DFT results

crystal, space group, functional, remark, total magnetic moment per atom [μ_B/atom]
Mn2NiO6Ra, #162, r2SCAN meta-GGA, the magnetic order is undecided, 0.40
Be5Sc, #191, r2SCAN meta-GGA, -, 0.00